Computed values

At the HISS + one-dimensional multiphonon theory with HSE06 coupling level, a pair made of a P dopant on a N site and a Ga monovacancy (P_N–V_Ga) in Ga1 N1 (total magnetic moment 0 μB for q = -1 and 1 μB for q = -2) (remark: the same atoms are lower as another defect; a lower electronic state was found; such values missed their lab check badly, and real capture can be far faster) shows a direct nonradiative multiphonon electron capture cross section at T = 300 K, initial charge state -1 of 2.9e-18 cm².
According to rev-vdW-DF2, Zr in place of one Ti atom 5.1 Å below the Si/Ti-terminated TiSi(210) surface (axes b < c < a) has a height of Zr relative to the top atomic plane of the clean surface of -5.11 Å, a Zr off-centering distance of 0.03 Å, a nearest-neighbor Zr–Si distance of 2.62 Å, a nearest-neighbor Zr–Ti distance of 3.20 Å, a net charge on zirconium (Bader partitioning) of 1.15 e and a largest atomic displacement in the host lattice of 0.10 Å.
According to harmonic transition-state theory on rev-vdW-DF2, the decomposition of adsorbed SiF4 to adsorbed SiF3 and adsorbed F on silicon-terminated HfSi(210) (indexed with b < c < a) (remark: this method missed its lab check on barriers; DFT didn't follow the whole path) has a log10 kf(200 °C) in s⁻¹ of 10.5, a log10 kf(300 °C) in s⁻¹ of 10.8, a log10 kf(400 °C) in s⁻¹ of 10.9, a log10(k_rev/s⁻¹) at 300 °C, per site at unit coverages of 2.0 and a log10 of the reaction probability per gas-surface collision at 300 °C of -1.5.
According to r²SCAN+rVV10, Cd-doped layered hexagonal ZnS (8.33% of cation sites, layers held flat) (relaxed lattice parameters and positions (zero stress), one Zn44Cd4S48 SQS, no configurational averaging) has a Bader charge of Zn (average) of 1.00 e, a Bader charge of Cd (average) of 0.98 e and a Bader charge of S (average) of -1.00 e.